{"formula": "hexagonal Cu6ZnGe", "sg": "#187", "xc": "PBEsol", "E_f [eV/atom]": -0.1}
{"formula": "B1 calcium telluride", "xc": "r2SCAN", "electronic contribution to the dielectric constant from r2SCAN": 6.10}
{"formula": "orthorhombic yttrium(III) telluride", "sg": "#70", "xc": "derived from HSE06, and from the study of doping limits (r2SCAN+rVV10, against HSE06's band edges)", "energy difference between the n-type and p-type doping limits [eV]": 1.95}
{"formula": "hexagonal KHg(NO3)Cl2", "sg": "#194", "case": "(0001)-oriented surface", "xc": "r2SCAN+rVV10", "semi-local DFT ionization potential (IP) [eV]": 6.80, "semilocal EA [eV]": 2.95}
{"formula": "tetragonal AuBe4Cd3Sn8P16", "sg": "#82", "xc": "r2SCAN", "net spin moment [μ_B/atom]": 0.0}
{"formula": "monoclinic Ti2NbO5", "sg": "#12", "case": "(001)-oriented surface", "xc": "RPBE", "DFT-RPBE adsorption energy E_ads of H [eV]": 0.082}
{"formula": "Pd6CuGa2", "sg": "P42/mnm", "case": "(301) surface", "xc": "r2SCAN", "E_surf [J m-2]": 1.4}
{"formula": "triclinic ordered Sb2Se0.75S2.25", "sg": "#2", "case": "Cu at an interstitial site (Cu_i)", "xc": "r2SCAN+rVV10, against HSE06's band edges", "donor ionisation energy (E_C − E_D) [eV]": 0.44, "acceptor level position above E_v [eV]": 1.24, "trap depth of the deepest defect level, relative to the nearest band edge [eV]": 0.44}
{"formula": "orthorhombic K2P3", "sg": "#70", "case": "(133)-oriented surface", "xc": "r2SCAN", "E_surf [J m-2]": 0.3}
{"formula": "Ti2AlC MAX phase", "sg": "P63/mmc", "case": "(20-21) surface", "xc": "r2SCAN", "E_surf [J m-2]": 2.2}
{"formula": "orthorhombic LaFeSi2", "sg": "#63", "xc": "r2SCAN", "net spin moment [μ_B/atom]": 0.0}
{"formula": "tetragonal Ba24GaV7O40", "sg": "#119", "xc": "r2SCAN+U", "volume [Å³ per atom]": 17}
{"formula": "orthorhombic Cs2HfSe3", "sg": "#63", "case": "(100)-oriented surface", "xc": "r2SCAN+rVV10", "VBM depth below vacuum [eV]": 3.7}
{"formula": "wurtzite cadmium selenide", "sg": "#186", "case": "Co at an interstitial site (Co_i)", "xc": "the study of a defect (r2SCAN, against HSE06's band edges)", "ΔE_f of the defect at midgap under optimal growth conditions for its formation [eV]": 1.33, "energy to form the interstitial from its elemental reservoir at a mid-gap Fermi level [eV]": 1.33}
{"formula": "monoclinic indium vanadate", "sg": "#12", "xc": "HSE06", "ε_s": 10}
{"formula": "K2LiAlP2", "sg": "Ibam", "xc": "DD-r2SCANH", "theoretical E_g [eV]": 3.2}